Simulation summary

| Crystal | Space group | Case | Method | Result |
|---|---|---|---|---|
| Na3PS2Se2 | Cc | Cc order | MACE-MPA-0 (machine-learned potential) | G$_{Hill}$ 6.97 GPa; E$_{VRH}$ 18.87 GPa; highest zone-center phonon frequency of the computed cell 488.1 cm⁻¹ |
| NaSrSn2O6 | Cmmm | - | MACE-MPA-0 (machine-learned potential) | G$_{Hill}$ 58.59 GPa; E$_{VRH}$ 148.2 GPa; polycrystalline Poisson's ratio ν (Hill average) 0.265; polycrystalline longitudinal elastic wave velocity v$_{l}$ 5.790 km/s; transverse sound velocity v$_{t}$ of the polycrystalline aggregate 3.276 km/s; elastic Debye temperature θ$_{D}$ 455.5 K |
| In$_{5}$ScN$_{6}$ | R3 | - | GFN1-xTB (tight binding) | G$_{Hill}$ 27.89 GPa; E$_{VRH}$ 74.88 GPa; elastic stiffness c11 131.0 GPa; elastic stiffness c12 72.21 GPa; elastic stiffness c13 49.42 GPa; elastic stiffness c33 115.8 GPa |
| Ga$_{3}$PNSb | Imm2 | - | PET-OMat-S (machine-learned potential) | G$_{Hill}$ 34.13 GPa; E$_{VRH}$ 88.58 GPa |